| compound | space group | system | functional | work function Φ [eV] |
|---|---|---|---|---|
| Ta₂ZnC | P-3m1 | (0001) face | DFT-PBEsol | 4.31 |
| YRu₂B₂ | Fddd | (1 1 0) face | DFT (r2SCAN) | 4.65 |
| W₇Mo | R-3m | (12-32) face | DFT (r2SCAN) | 4.27 |
| Mn2Os3Si | Immm | (110) surface | DFT (r2SCAN) | 4.63 |
| CsSc₂S₃ | P-3m1 | (01-12) face | DFT-PBEsol | 2.56 |
| Ti₂Os₄SnGe | P4/mmm | (1 0 3) face | DFT (r2SCAN) | 4.29 |
| SrCu₂Si₂ | I4/mmm | (1 1 2) face | DFT-PBEsol | 3.93 |
| LuTi₈O₆ | P2/m | (1 0 2) face | DFT (r2SCAN) | 3.46 |